First-principles data

[DFT (r2SCAN)] InGaZnO4 (amorphous, low density, 5.53 g/cm³), O atom (bonded to 1 In, 1 Ga and 2 Zn; 3.91 Å from the defect) at an O vacancy holding one H (charge -1; as H on metal; the missing O was bonded to 2 In and 1 Ga; nearest metals In at 1.9 Å, Ga at 1.9 Å, In at 2.1 Å, Zn at 3.9 Å and Zn at 3.9 Å) (remark: such values missed their lab check; a learned potential made the glass; metals trap two of the electrons, and in HSE06 such forms are almost never as stable as charge +1; the sign means little, as η is near 1): ¹⁷O quadrupole coupling constant (C_Q) = -3.03 MHz, quadrupolar asymmetry parameter η_Q = 0.92